Simulation summary

At the PBEsol on r2SCAN+rVV10 geometries level, a free-standing (001) film of 12 cation layers cut from polar orthorhombic (Pca21) ZrO2 (polar axis c, with 2 H2O taken up on each face and 1 × (H⁺ taken off on the positive face and H⁺ added on the negative face) per 27 Å² cell) (remark: not checked against measurements) shows a γ_surf (mean of both faces, relative to the crystal and free H2O at 0 K) of -0.28 J m-2, a relative energy ΔE taking the bulk m-phase (P21/c) and isolated H2O at 0 K as zero of 13.0 meV per cation and a parent-crystal ΔE vs. bulk monoclinic (P21/c) of 52.3 meV per cation.
According to PBEsol on r2SCAN+rVV10 geometries, a vacuum-separated Hf0.5Zr0.5O2 (010) slab containing 6 cation layers and constructed from the monoclinic structure (space group P21/c) (alternating Hf/Zr layers, 1 substitution(s) of 2 F for one O per 27 Å² cell on each side) (remark: not checked against measurements) has a γ_surf (mean of both faces, relative to the crystal and free HF and H2O at 0 K) of 0.24 J m-2, an energy measured from bulk monoclinic (P21/c) and reservoirs of free HF and H2O at 0 K of 67.5 meV per cation, a reaction energy relative to the bare film per O replaced by 2 F, consuming HF and releasing H2O (negative if favorable) of -1.909 eV and a size of the vacuum-level shift from one face to the other of 0.24 eV.
At the one-shot HSE06 on r2SCAN+rVV10 orbitals and geometries level, a vacuum-separated HfO2 (010) slab containing 4 cation layers and constructed from the monoclinic structure (space group P21/c) (clean slab) (remark: not checked against measurements; it may have no barrier to the lower form; only metastable) shows a γ_surf (mean of both faces) of 2.03 J m-2 and a ΔE vs. bulk monoclinic (P21/c) of 836.3 meV per cation.